First-principles data

When Fe on Zn's site in wurtzite ZnO (space group P63mc) (charge +1, spin 5/2, about C3v symmetry, nucleus: O with 4 Zn at 1.96 to 1.98 Å, 4.95 Å from the atom with the most spin, mean of 9 alike) is calculated with HSE06 hybrid DFT, the a<sub>iso</sub>(¹⁷O) is -0.29 MHz, the anisotropic part b of the ¹⁷O hyperfine interaction (A∥ = a<sub>iso</sub> + 2b) is -0.17 MHz, the e²qQ/h for ¹⁷O is -0.30 MHz, the EFG asymmetry (V<sub>xx</sub> − V<sub>yy</sub>)/V<sub>zz</sub> is 0.43, the integrated spin magnetization in the atom's Voronoi volume is 0.003 electrons and the p-orbital spin population in the atom's PAW sphere is 0.002 electrons.

When interstitial Zn (Zn<sub>i</sub>) in Si (net charge +1, 1 unpaired e⁻, 1E20 defects/cc, free-carrier scattering omitted) is calculated with HSE06 (partly with r2SCAN force constants) + T-matrix and Boltzmann transport (remark: the same calculation in r2SCAN missed its lab check on dopants that give free carriers; leaves out scattering by the defect's spin or reorientation), the average phonon-defect scattering rate at 1 THz due to force-constant changes only is 0.014 ns⁻¹, the average phonon-defect scattering rate at 1.5 THz due to force-constant changes only is 0.078 ns⁻¹, the average phonon-defect scattering rate at 2 THz due to force-constant changes only is 0.29 ns⁻¹, the average phonon-defect scattering rate at 3 THz due to force-constant changes only is 4.6 ns⁻¹, the average phonon-defect scattering rate at 4 THz due to force-constant changes only is 37 ns⁻¹ and the average phonon-defect scattering rate at 6 THz due to force-constant changes only is 29 ns⁻¹.